DFT results

Rb4FeSbCl12 (space group P4/mmm, #123), -1% (001) biaxial strain
functional: MACE-MPA-0 (machine-learned potential)
strain energy: 1.071 meV per atom
average in-plane normal stress (+ tensile, − compressive): -0.083 GPa

NbMoS3Se (space group P3m1, #156), +1.2% (10-10) biaxial strain
functional: GFN1-xTB (tight binding)
V/N: 17.6 Å³/atom

TaSi3C4 (space group Cm, #8), +1.5% (100) biaxial strain
functional: DFT (PBE)
density of states within about 0.2 eV of the Fermi energy: 0.194 states/eV per atom
strain energy: 4.192 meV per atom
average in-plane normal stress (+ tensile, − compressive): 5.071 GPa

KZnLaH6 (space group P3m1, #156)
functional: DFT (PBE)
calculated minimum direct band gap: 1.745 eV

InGa3Al2N6 (space group R3, #146), -1.5% (0001) biaxial strain
functional: DFT-LDA
orientationally averaged effective hole mass (harmonic average): 0.521 m_e

VWN2 (space group P-6m2)
functional: DFT (PBE)
unit cell dimension a: 2.830 angstrom
cell parameter along the c axis: 5.503 angstrom
density ρ: 11.43 g/cm3
average distance from each atom to its closest neighbor: 2.126 angstrom

Sb2S2Te (space group I41md, #109)
functional: MACE-MPA-0 (machine-learned potential)
remark: doubtful: it relaxed to a cell whose proportions differ from the given one's by over 8%
formation energy from the elements: -0.09 eV atom⁻¹

Cs2SiF6 (space group Fm-3m, #225)
functional: DFT-LDA
formation energy from the elements: -3.39 eV atom⁻¹
measured: formation enthalpy -2801 kJ/mol, or -3.226 eV/atom (298 K)

RuPd2Pt3Si3 (space group Amm2, #38)
functional: DFT (r2SCAN)
V/N: 14.5 Å³/atom

tetragonal NbRu, uniaxial strain ε = +0.5% along [110]
functional: SevenNet-0 (machine-learned potential)
strain energy: 0.052 meV per atom
axial stress under uniaxial loading (tensile positive): 0.198 GPa

MoS2, 2D sheet
functional: DFT (r2SCAN)
ionization energy: 6.11 eV

σ-Ni2P2O7
functional: PBE+U
net magnetization: 0.00 μB per atom

Li2TaNbO6 (space group P4/m, #83), at 10 GPa
functional: HSE06@PBE
calculated bandgap energy: 3.97 eV

VMo3N4 (space group P-3m1)
functional: DFT (PBEsol)
formation energy from the elements: -0.80 eV atom⁻¹

body-centered tetragonal ZnO, uniaxial strain ε = -0.75% along [100]
functional: HSE06@PBE
calculated bandgap energy: 2.60 eV
measured: unstrained ZnO (P63mc): band gap 3.2 eV (300 K)

CuAu-ordered Ga0.5Al0.5As
functional: PET-OMat-S (machine-learned potential)
bulk elastic modulus: 63 GPa